Q: What does r2SCAN give for ordered Hg<sub>0.5</sub>Zn<sub>0.5</sub>SiAs<sub>2</sub> [No. 82]?
A: The volume is 22.7 A^3/atom.

Task: estimate the r2SCAN+U result for Mg<sub>11</sub>Ni<sub>24</sub>SnO<sub>36</sub> [No. 65].
Answer: volume 9.4 A^3/atom

Q: What does r2SCAN+D4 give for Sc<sub>3</sub>SeS [No. 129]?
A: The volume is 20.5 A^3/atom.

Task: estimate the r2SCAN+rVV10 result for PaO(BO<sub>3</sub>) [No. 12].
Answer: volume 14.4 A^3/atom

Q: What does r2SCAN give for YZrPd<sub>2</sub> [No. 38]?
A: The volume is 20.5 A^3/atom.

Q: What does r2SCAN give for CdAl<sub>2</sub>B<sub>3</sub> [No. 164]?
A: The volume is 11.5 A^3/atom.

Q: What does HSE06+D3 give for ScClF2 [P4/mmm]?
A: The volume is 21.7 A^3/atom.

Task: estimate the r2SCAN+rVV10 result for Cs<sub>10</sub>LiBiCu<sub>4</sub>Nb<sub>4</sub>Te<sub>20</sub> [No. 5].
Answer: volume 38.1 A^3/atom

Task: estimate the r2SCAN result for MgNi<sub>12</sub>Si<sub>12</sub> [No. 47] (without spin polarization).
Answer: volume 12.2 A^3/atom

Q: What does r2SCAN give for KSnIBr<sub>2</sub> [No. 62]?
A: The volume is 38.0 A^3/atom.

Task: estimate the r2SCAN result for LaCdB<sub>5</sub>O<sub>10</sub> [No. 14].
Answer: volume 9.8 A^3/atom

Q: What does r2SCAN give for Mg₇Hg₈TcSe₈S₈ [R3m, #160]?
A: The volume is 26.1 A^3/atom.